Calculated properties

Formula; Case; Functional; Remark; Result
CH₂C(C)C(C)CH(ads) on Ru(101̄1); -; optB88-vdW//rev-vdW-DF2; the same calculation in rev-vdW-DF2 missed its lab check; reaction energy of formation from gaseous CH₄ and gaseous H₂ 5.77 eV
N on O's site in amorphous In-Ga-Zn oxide (In:Ga:Zn = 1:1:2); at an O site originally bonded to Ga at 1.90 Å, Zn at 2.08 Å, In at 2.09 Å, Zn at 2.25 Å, Fermi level at the conduction band minimum, against ½N2 and ½O2; r2SCAN meta-GGA; "a learned potential made the glass; not checked against measurements, and a related check on crystals missed; one site in one model; the holes would rather be in the valence band"; formation energy in charge state +1 5.91 eV
intact N₂ molecule in the interstitial space of amorphous In–Ga–Zn oxide (In/Ga/Zn = 2/2/1); at the edge of a void, where it stays intact as N₂ at net charge 0, neither N attached to a metal, electron chemical potential at the CBM, N₂ gas reservoir; HSE06 (relaxed in HSE06); "a learned potential made the glass; not checked against measurements; without dispersion; one site in one model"; formation energy in charge state 0 0.44 eV
Cl on O's site in amorphous In-Ga-Zn oxide (In:Ga:Zn = 5:1:6); at an O site originally bonded to Zn at 1.90 Å, Zn at 1.93 Å, In at 2.09 Å, Fermi level at the conduction band minimum, against ½Cl2 and ½O2; HSE06 (relaxed in HSE06); "a learned potential made the glass; not checked against measurements; one site in one model; the ion has left its site, so it's more like an interstitial near a neutral vacancy; includes a lasting rearrangement of the glass"; formation energy in charge state -1 3.29 eV
cyclo[CCCH₂CHCHCCHCH]* on Rh(111); -; r²SCAN+rVV10//rev-vdW-DF2; "the same calculation in rev-vdW-DF2 missed its lab check; the slab's lower magnetic state isn't used"; reaction energy of formation from gaseous CH₄ and gaseous H₂ 8.66 eV
SiI* on mixed Ru/Si-terminated RuSi(110) (CsCl structure); -; r²SCAN+rVV10//rev-vdW-DF2; the same calculation in rev-vdW-DF2 missed its lab check; reaction energy to form it from the gases SiH₄, HI and H₂ -1.63 eV
ring-C6 adsorbed on Si-terminated NbSi2(10-12); ring-C6: a ring of bare carbon atoms; rev-vdW-DF2; "this method missed its lab check; the surface itself rearranges"; reaction energy of formation from gaseous CH₄ and gaseous H₂ 9.71 eV
CH₃N(C)CHCNC(ads) on Co(0001); -; r²SCAN+rVV10//rev-vdW-DF2; the same calculation in rev-vdW-DF2 missed its lab check; reaction energy to form it from the gases CH₄, NH₃ and H₂ 8.48 eV
IrO(chd) adsorbed on Ir(111); chd: 1,3-cyclohexadiene; r²SCAN+rVV10//rev-vdW-DF2; the same calculation in rev-vdW-DF2 missed its lab check; formation energy referenced to solid Ir and gas-phase CH₄, H₂O and H₂ 6.37 eV
AlHCp adsorbed on Al/Ni-terminated NiAl(110); -; optB88-vdW//rev-vdW-DF2; "the same calculation in rev-vdW-DF2 missed its lab check; some starts fell apart, so it may be short-lived"; E_f [reference phases: Al(s), CH₄(g), H₂(g)] 4.57 eV
a-InGaZnO₄ (cooled at 270 K/ps) with interstitial F; site where it relaxes to a fluoride ion in charge state -1, F coordinated to two In atoms at 2.12 and 2.21 Å, EF at the CBM, relative to ½F₂; HSE06 (relaxed in HSE06); "a learned potential made the glass; not checked against measurements; one site in one model"; formation energy in charge state -1 -3.36 eV
adsorbed Ta(C₂H₅)Cl₄ on Al-terminated Al₃Ta(110); -; rev-vdW-DF2; this method missed its lab check; formation energy referenced to solid Ta and gas-phase CH₄, HCl and H₂ -3.72 eV